DFT results

Calculations on Cl substituting for S (site 2 of 4) in NbWV2S8 (Imm2) (1 in 16) with rVV10 yield a substitution energy of -0.6 eV.